DFT results

the gas-phase reaction SiH3(SiMe3) → SiH2 + SiHMe3 was studied in transition-state theory on PBE0-D3(BJ)//ωB97M-V (remark: not checked against measurements; the saddle lies below the separated products), where its log10 k∞ (s⁻¹) at 200 °C equals -9.2, its log10 k∞ (s⁻¹) at 300 °C equals -4.5 and its log10 k∞ (s⁻¹) at 400 °C equals -1.3.

Within transition-state theory on ωB97M(2)//PBE0-D3(BJ), the gas-phase reaction GeH3(OiPr) → GeH4 + Me2CO (remark: not checked against measurements) is found to have a log10 k∞ (s⁻¹) at 200 °C of -16.5, a log10 k∞ (s⁻¹) at 300 °C of -11.4 and a log10 k∞ (s⁻¹) at 400 °C of -7.7.

Within transition-state theory on ωB97M(2)//PBE0-D3(BJ), the gas-phase reaction Ga(iPr)Cl2 → GaHCl2 + propene (remark: not checked against measurements) is found to have a log10 k∞ (s⁻¹) at 200 °C of -9.2, a log10 k∞ (s⁻¹) at 300 °C of -5.3 and a log10 k∞ (s⁻¹) at 400 °C of -2.6.

Within transition-state theory on CCSD(T)//PBE0-D3(BJ), the gas-phase reaction BMe2(OEt) → BHMe2 + MeCHO (remark: not checked against measurements) is found to have a log10 k∞ (s⁻¹) at 200 °C of -11.6, a log10 k∞ (s⁻¹) at 300 °C of -7.2 and a log10 k∞ (s⁻¹) at 400 °C of -4.1.

the gas-phase reaction Al(iBu)Cl2 → AlHCl2 + Me2C=CH2 was studied in transition-state theory on r2SCAN-D4//PBE0-D3(BJ) (remark: not checked against measurements; the saddle lies below the separated products), where its log10 k∞ (s⁻¹) at 200 °C equals 0.8, its log10 k∞ (s⁻¹) at 300 °C equals 2.9 and its log10 k∞ (s⁻¹) at 400 °C equals 4.3.

Within transition-state theory on ωB97M-V//PBE0-D3(BJ), the gas-phase reaction GaH2(NiPr2) → GaH3 + iPrN=CMe2 (remark: not checked against measurements) is found to have a log10 k∞ (s⁻¹) at 200 °C of -1.8, a log10 k∞ (s⁻¹) at 300 °C of 0.9 and a log10 k∞ (s⁻¹) at 400 °C of 2.7.

Within transition-state theory on PBE0-D3(BJ), the gas-phase reaction Hf(nPr)(NMe2)3 → HfH(NMe2)3 + propene (remark: not checked against measurements) is found to have a log10 k∞ (s⁻¹) at 200 °C of -2.4, a log10 k∞ (s⁻¹) at 300 °C of 0.3 and a log10 k∞ (s⁻¹) at 400 °C of 2.2.

the gas-phase reaction SnMe3(iBu) → SnHMe3 + Me2C=CH2 was studied in transition-state theory on ωB97M(2)//PBE0-D3(BJ) (remark: not checked against measurements), where its log10 k∞ (s⁻¹) at 200 °C equals -20.6, its log10 k∞ (s⁻¹) at 300 °C equals -14.7 and its log10 k∞ (s⁻¹) at 400 °C equals -10.5.

the gas-phase reaction InCl2(NiPr2) → InCl2(NHiPr) + propene was studied in transition-state theory on ωB97M(2)//PBE0-D3(BJ) (remark: not checked against measurements), where its log10 k∞ (s⁻¹) at 200 °C equals -17.0, its log10 k∞ (s⁻¹) at 300 °C equals -11.7 and its log10 k∞ (s⁻¹) at 400 °C equals -8.0.

the gas-phase reaction Pb(OEt)2 → PbH(OEt) + MeCHO was studied in transition-state theory on ωB97M(2)//PBE0-D3(BJ) (remark: not checked against measurements; the saddle lies below the separated products), where its log10 k∞ (s⁻¹) at 200 °C equals 0.3, its log10 k∞ (s⁻¹) at 300 °C equals 2.6 and its log10 k∞ (s⁻¹) at 400 °C equals 4.3.

Within transition-state theory on r2SCAN-D4//PBE0-D3(BJ), the gas-phase reaction SiH3(OPh) → SiH2 + phenol (remark: not checked against measurements; the saddle lies below the separated products) is found to have a log10 k∞ (s⁻¹) at 200 °C of -20.8, a log10 k∞ (s⁻¹) at 300 °C of -14.8 and a log10 k∞ (s⁻¹) at 400 °C of -10.5.

the gas-phase reaction AlH2(nPr) → AlH + C3H8 was studied in transition-state theory on CCSD(T)//PBE0-D3(BJ) (remark: not checked against measurements), where its log10 k∞ (s⁻¹) at 200 °C equals -15.0, its log10 k∞ (s⁻¹) at 300 °C equals -10.2 and its log10 k∞ (s⁻¹) at 400 °C equals -6.8.

Within transition-state theory on r2SCAN-D4//PBE0-D3(BJ), the gas-phase reaction SiH3(OSiH3) → SiH2 + SiH3(OH) (remark: not checked against measurements; the saddle lies below the separated products) is found to have a log10 k∞ (s⁻¹) at 200 °C of -22.2, a log10 k∞ (s⁻¹) at 300 °C of -15.9 and a log10 k∞ (s⁻¹) at 400 °C of -11.4.

Within transition-state theory on PBE0-D3(BJ), the gas-phase reaction InH2(NMe2) → InH3 + MeN=CH2 (remark: not checked against measurements) is found to have a log10 k∞ (s⁻¹) at 200 °C of -2.3, a log10 k∞ (s⁻¹) at 300 °C of 0.4 and a log10 k∞ (s⁻¹) at 400 °C of 2.4.

the gas-phase reaction Sn(nPr)4 → SnH(nPr)3 + propene was studied in transition-state theory on ωB97M(2)//PBE0-D3(BJ) (remark: not checked against measurements), where its log10 k∞ (s⁻¹) at 200 °C equals -20.2, its log10 k∞ (s⁻¹) at 300 °C equals -14.2 and its log10 k∞ (s⁻¹) at 400 °C equals -10.0.

Within transition-state theory on ωB97M(2)//PBE0-D3(BJ), the gas-phase reaction Hf(OtBu)4 → Hf(OH)(OtBu)3 + Me2C=CH2 (remark: not checked against measurements) is found to have a log10 k∞ (s⁻¹) at 200 °C of -15.9, a log10 k∞ (s⁻¹) at 300 °C of -10.9 and a log10 k∞ (s⁻¹) at 400 °C of -7.4.